Q: What does PBEsol give for delafossite CuInO2 [R-3m] (+1.5% uniaxial strain along [11-20], other dimensions held)?
A: The wavenumber of the lowest-lying optical phonon at the Brillouin zone centre (negative if imaginary) is 125.0 cm⁻¹.

Q: What does HSE06 give for CsKSbF6 [P3m1]?
A: The wavenumber of the lowest-lying optical phonon at the Brillouin zone centre (negative if imaginary) is 23.79 cm⁻¹.